Simulation summary

Formula; Case; Functional; Remark; Isotropic ⁹¹Zr hyperfine coupling a [MHz]
baddeleyite (ZrO2); Cl_O–V_O pair, charge -2, spin 1/2, on the O site with 4 Zr at a mean 2.21 Å and the O site with 3 Zr at a mean 2.09 Å, about C1 symmetry, nucleus: Zr with 6 O at 2.08 to 2.28 Å, 3.28 Å from the atom with the most spin; PBEsol on HSE06 geometries; "hardly checked against measurements for such a metal; much of the isotropic part may be the PAW potential's error; the isotropic part is numerically unsure by about 3 MHz; the orbital term is left out, and may be large; the isotropic part lacks core polarization"; -1.93